Calculated properties

gold adatom on graphene
functional: r2SCAN+rVV10
minimum adatom–C distance in the ground-state adsorption geometry: 2.36 Å
adatom height at the lowest-energy site, relative to the outermost atom of the clean surface: 2.49 Å
atoms-in-molecules (AIM) charge at the lowest-energy site: -0.07 e
unsigned Hirshfeld spin moment of the adatom in its ground-state adsorption site: 0.78 Bohr magnetons